Simulation summary

According to HSEsol, rhombohedral perovskite CsGeCl3 has a formation energy of -1.4 eV per atom.
According to r2SCAN, NiMnH in P4/mmm, No. 123 has a formation energy of -0.1 eV per atom.
At the PBE level, LaLiTe2 in Fm-3m, No. 225 shows a formation energy of -1.2 eV per atom.
According to PBE0, FeLiF4 in I41md, No. 109 has a formation energy of -2.8 eV per atom.
According to r2SCAN, YMgNi4 in F-43m has a formation energy of -0.3 eV per atom.
At the r²SCAN+rVV10 level, (C4H4N2)(C2Br4) in P-1, No. 2 shows a formation energy of 0.2 eV per atom.
At the r2SCAN level, Pd4Na2As2Cl in R-3m, No. 166 shows a formation energy of -0.7 eV per atom.
According to r²SCAN+U+rVV10, VO2F in Pm, No. 6 has a formation energy of -2.4 eV per atom.
At the r²SCAN+rVV10 level, GaMnSb2O6 in P1, No. 1 shows a formation energy of -1.7 eV per atom.
Measurements on SiO2 (alpha quartz, P3121) find a formation enthalpy of -910.94 kJ/mol, or -3.1471 eV/atom. According to PBE, SiO2 in I-4m2, No. 119 has a formation energy of -2.8 eV per atom.
At the vdW-DF3-opt2 level, BiPbO2Br in Cmcm, No. 63 shows a formation energy of -1.3 eV per atom.
At the r²SCAN+rVV10 level, SrSn2Cl6 in Amm2 shows a formation energy of -1.8 eV per atom.